Ba2Ca4AlPb (space group P-1) by SOGGA11 (remark: doubtful: it includes the strain energy of another functional's geometry) => formation energy from the elements -0.3 eV per atom
orthorhombic K₂Ag₂GeS₄ (space group Fddd) by DFT-PBEsol => calculated direct gap Eg,dir 1.569 eV
alpha-cristobalite SiO₂ (001) (space group P4₁2₁2), slab thickness = 10.6 Å by DFT-HSE06 => E_surf 2.1 J/m²; vs measured: SiO2 (amorphous): mean surface energy = 0.26 J/m² (296 K, total surface energy (enthalpy), heat of solution)
Cs3LaI6 (space group P42/m), Br substituting for I (5-fold site), 1 in 24 by optB86b-vdW => calculated widest gap in the density of states around EF 3.230 eV, calculated electronic gap between occupied and empty levels 3.230 eV
rhombohedral Fe₂S₃ (space group R3̄c) by DFT-r2SCAN => mean atomic volume 14 Å3/atom
orthorhombic TiMoAl₄ (space group Imma) by DFT-HSE06 => calculated energy band gap 0.0 eV
orthorhombic Fe₂Pd₅Au (space group Pbam) by MS0 => electronic DOS in a window of about ±0.4 eV centered on the Fermi energy 0.740 states/eV per atom, degree of spin polarisation around EF -48.80 %, largest atomic spin magnetic moment 3.451 Bohr magnetons
HfOsAs (space group P31m), neutral Os vacancy, 27-atom cell, from the pure elements by optB88-vdW (remark: doubtful: it includes the strain energy of another functional's geometry) => defect formation enthalpy ΔHf -0.8 eV
monoclinic RbH₃O₂ (space group Cc), Se dopant on an O site (3-fold site), substitution level 1/12 by SevenNet-0 (machine-learned potential) => energy of substitution 1.9 eV
hexagonal Ti₄C₂SbP (space group P6̄m2), neutral P-site vacancy, 32-site supercell by DFT (LDA) => electronic DOS in a window of about ±0.4 eV centered on the Fermi energy 0.564 states/eV per atom
Ca2CdI6 (space group C2/m), sheet, 3 layers by r2SCAN+D3(BJ) => electron affinity χ 3.8 eV
trigonal SrMgAg₂Zn₂ (112̄0) (space group P3̄m1), slab thickness = 9.0 Å by DFT-HSE06 (remark: doubtful) => electronic DOS in a window of about ±0.2 eV centered on the Fermi energy 0.336 states/eV per atom
orthorhombic LaCuS₂ (100) (space group Pnma), slab thickness = 7.2 Å by r2SCAN+SOC (remark: doubtful: it includes the strain energy of another functional's geometry) => E_surf 0.5 J/m²
monoclinic Sr₃Cd₂P₄ (010) (space group C2/m), slab thickness = 4.3 Å by DFT-HSE06 => ionisation energy 3.3 eV
In4AlP3Sb2 (space group Imm2) by MACE-MPA-0 (machine-learned potential) => VRH shear modulus G 23.89 GPa, Hill-averaged Young's modulus 62.89 GPa, max. Γ phonon freq. (computed cell) 341.2 1/cm, νH 0.316, Vickers hardness (empirical model) 3.607 GPa, longitudinal sound velocity vl (polycrystalline) 4.314 km s⁻¹
trigonal HgAlSCl (space group P3m1) by DFT-r2SCAN (remark: doubtful: it relaxed to a cell whose proportions differ from the given one's by over 8%) => electron effective mass m* 0.37 m_0
triclinic MgC₅P₂H₁₆O₉Cl₂ (space group P1̄), neutral C-site vacancy (site 3 of 5), supercell size: 70 atoms, reference: pure elements by HSE06+D3(BJ) (remark: doubtful: it includes the strain energy of another functional's geometry) => defect formation enthalpy ΔHf 0.8 eV
rhombohedral MgNi₄Ga₃ (space group R3̄m) by DFT-HSE06 => electronic DOS in a window of about ±0.2 eV centered on the Fermi energy 0.281 states/eV per atom
rhombohedral ScTlTe₂ (space group R3̄m), As dopant on a Te site, substitution level 1/14 by BEEF-vdW (remark: doubtful: it includes the strain energy of another functional's geometry) => energy of substitution 1.0 eV
Ga2BN2P (space group Imm2), (100) surface, 9.6 Å film by PBEsol+D3 => ionisation energy 5.4 eV
orthorhombic YCo₂Ge₂ (space group Cmme) by DFT-HSE06 => electronic DOS in a window of about ±0.4 eV centered on the Fermi energy 0.458 states/eV per atom
tetragonal TiV₄Pt₅ (110) (space group P4/mmm), slab thickness = 3.8 Å by DFT-r2SCAN => electronic DOS in a window of about ±0.2 eV centered on the Fermi energy 1.192 states/eV per atom
In2Al3As2Sb3 (space group Cm), Sn substituting for As (next to 1 Al and 3 In), 1 in 6 by DFT-PBEsol => calculated electronic gap between occupied and empty levels 0.000 eV
V3Ru4Zn (space group R-3m), (11-20) surface, 10.5 Å film by PET-OMat-S (machine-learned potential) => E_surf 2.3 J/m²